Compound & Symmetry & System & Theory & Remark & Result \\
\hline
ordered Si$_{0.5}$Ge$_{0.5}$ & P2$_{1}$, #4 & - & r²SCAN & - & highest zone-center phonon frequency of the computed cell 472.2 1/cm; alloy formation energy referenced to the P43212 phases of germanium and silicon 23.47 meV/atom \\
ordered MgS$_{0.25}$Se$_{0.75}$ & Amm2, #38 & - & PBEsol & - & highest zone-center phonon frequency of the computed cell 322.5 1/cm \\
Cu$_{3}$Co$_{3}$La$_{3}$CaLi$_{2}$ & C2, #5 & - & r²SCAN & - & ΔE$_{f}$ 0.1 eV/atom \\
Zn$_{2}$AgMg & P4/mmm, #123 & on the lattice of MgPdZn2 & vdW-DF-cx & without LO-TO splitting & highest-frequency Γ mode without LO–TO splitting 328 1/cm \\